Calculated properties

Formula & Space group & Functional & K$_0$ [GPa] \\
\hline
YZrFe$_4$Si$_4$ (yttrium zirconium iron silicide) & P4/mmm & r²SCAN & 141 \\